Simulation summary

Within r2SCAN+rVV10, monoclinic Cd2Mg2TeSe3 in Cm, No. 8 (temperature: 300) is found to have a r2SCAN-BTE phonon thermal conductivity at 300 K, maximised over all directions of 4.95 W/m·K, a r2SCAN-BTE orientationally averaged lattice thermal conductivity at 300 K in the isotopically pure limit of 4.35 W/m·K, a four-phonon scattering fraction for heat-carrying modes at 300 K from the Boltzmann transport equation with r2SCAN of 18.5 %, a phonon MFP at 50% of cumulative κL at 300 K from the Boltzmann transport equation with r2SCAN of 91.2 nm, a lattice thermal conductivity along the a axis at 300 K from the Boltzmann transport equation with r2SCAN of 3.60 W/m·K and a lattice thermal cond. κ_latt ∥ b (T = 300 K, r2SCAN, Boltzmann eq.) of 4.95 W/m·K.
orthorhombic PdK2S2 in Immm, No. 71 was studied in r²SCAN, where its r2SCAN-BTE phonon thermal conductivity at 300 K, maximised over all directions equals 7.05 W/m·K.